First-principles data

r²SCAN run on amorphous InGaZnO4 (cooled at 270 K/ps), O atom (bonded to 1 In, 1 Ga and 1 Zn; 3.64 Å from the defect) at interstitial H (charge -1; as a hydroxyl; nearest metals Ga at 2.4 Å, In at 2.6 Å, In at 2.6 Å, Zn at 3.0 Å and Ga at 3.2 Å) (remark: not checked against measurements; a learned potential made the glass; it may ionize in a larger cell; metals trap two of the electrons, and in HSE06 such forms are almost never as stable as charge +1; includes a lasting rearrangement of the glass; without the cell's charged background, about 0.2 eV higher per unit of positive charge; with the core hole its sign may differ) finished: initial-state ΔBE(O 1s) vs. the O mean in the defect-free film = 0.19 eV, O 1s binding energy shift in the initial-state approximation, relative to the same atom without the defect = 0.35 eV